Calculated properties

amorphous HfO2 surface bearing 6.7 OH groups per nm², reaction O-[C3H9Si]* + GaMe3 → O-GaMe2* + [C3H9Si]Me (GaMe3 = trimethylgallium) at a full inhibitor layer of (dimethylamino)trimethylsilane (bound by SiMe3(NMe2) + H* → SiC3H9* + C2H7N; 2.5 per nm²), less one molecule per cell,, at a gas pressure of 10 Pa, in a 1.19 nm² simulation cell
functional: transition-state theory on rev-vdW-DF2//r²SCAN+rVV10
remark: not checked against measurements; one patch of a glass that a learned potential made; with estimated vibrations
lg(r_net / s⁻¹) per site, competing pathways excluded, T = 150 °C: -19.5
lg(r_net / s⁻¹) per site, competing pathways excluded, T = 250 °C: -16.3
lg(r_net / s⁻¹) per site, competing pathways excluded, T = 350 °C: -14.0